{"compound": "K2Sc2Sb2S", "space_group": "I4/mmm", "method": "r2SCAN+rVV10", "⟨q_Bader⟩(K) [e]": 0.76, "⟨q_Bader⟩(Sc) [e]": 1.63, "⟨q_Bader⟩(Sb) [e]": -1.66, "⟨q_Bader⟩(S) [e]": -1.48}
{"compound": "TaCoB2", "space_group": "Pnma", "method": "r²SCAN", "formation enthalpy [eV per atom]": -0.6}
{"compound": "Cu2NpBr6", "space_group": "P21/c", "method": "r2SCAN+U+rVV10", "⟨q_Bader⟩(Cu) [e]": 0.49, "⟨q_Bader⟩(Np) [e]": 2.09, "⟨q_Bader⟩(Br) [e]": -0.51}
{"compound": "BaMg30FeO32", "space_group": "P4/mmm", "method": "r2SCAN+U", "volume [Å³ per atom]": 10}
{"compound": "VAsO4", "space_group": "P21/c", "method": "r²SCAN", "electron effective mass m* [m₀]": 21.00}
{"compound": "BaZn2Si2O7", "space_group": "Cmcm", "method": "HSE", "calculated bandgap energy [eV]": 5.3}
{"compound": "Fr2AuSbCl6", "space_group": "Fm-3m", "method": "r2SCAN+rVV10", "calculated bandgap energy [eV]": 0.4}
{"compound": "Zr3Al5", "space_group": "Cmcm", "method": "r²SCAN", "CIELAB lightness": 75, "CIELAB a*": 0.00, "b* value": -1, "C* (CIELAB color)": 1}
{"compound": "ScTi5Co6", "space_group": "Immm", "method": "r²SCAN", "⟨q_Bader⟩(Sc) [e]": 1.46, "⟨q_Bader⟩(Ti) [e]": 1.31, "⟨q_Bader⟩(Co) [e]": -1.34}
{"compound": "Ti3V2Mo3", "space_group": "Immm", "method": "r²SCAN", "unscreened Drude ħω_p [eV]": 4.94, "lowest of the three principal unscreened plasma energies [eV]": 4.18, "lowest plasmon excitation energy [eV]": 10.79, "plasmonic figure of merit −ε′/ε″ at 633 nm": 0.06, "solar absorptance of an opaque sample [%]": 34, "visible light transmission (VLT) through a 10 nm film [%]": 17}
{"compound": "K4Sr(CN2)3", "space_group": "Im-3m", "method": "r²SCAN", "C-site field-gradient asymmetry parameter": 0.00, "electric field gradient Vzz at N [×10²¹ V/m²]": 1.73, "N-site field-gradient asymmetry parameter": 0.00, "modulus of the nitrogen nuclear quadrupole coupling e²Qq/h [MHz]": 0.853, "max. NQR freq. (N) [MHz]": 0.640}
{"compound": "Na5SnAs3", "space_group": "P21/c", "method": "r²SCAN", "nearest-neighbour Sn–As distance [Å]": 2.60, "nearest-neighbour Na–As distance [Å]": 2.92}
{"compound": "Ba3Fe2RhO9", "space_group": "P63mc", "method": "r2SCAN+U", "formation enthalpy [eV per atom]": -2.1}
{"compound": "Mo2Rh5Pt5", "space_group": "C2/m", "method": "r²SCAN", "resistivity–mean free path product along the worst axis [×10⁻¹⁶ Ω m²]": 15.5}
{"compound": "PbCuF5", "space_group": "C2/c", "method": "r²SCAN", "E(VB) − E(VB−1) in the spin channel of the valence-band maximum [eV]": 1.02}
{"compound": "Hf3Ge", "space_group": "P42/n", "method": "r²SCAN", "DOS at EF with SOC [per eV per atom]": 0.77}